| Compound | Functional | Result |
|---|---|---|
| gaseous AuMe(CO) | PBE0-D3(BJ) | min. d(Au-C) (central atom–ligand) 1.930 angstrom; r$_{max}$(Au–C), central atom to ligand 2.036 angstrom; q$_{IAO}$ of the central Au 0.45 e; Bader charge of the central Au atom 0.23 e |
| a single Mg adatom on Co(0001) | RPBE | shortest interatomic distance to Co at the top of the lowest hopping barrier 2.54 angstrom; adatom height at the transition state of the easiest hop, relative to the clean surface's outermost atom 2.15 angstrom; net atomic charge from Bader analysis at the saddle of the easiest hop 1.02 e; abs(m$_{s}$) of the adatom from Hirshfeld partitioning, saddle point of the lowest-barrier hop 0.02 Bohr magnetons |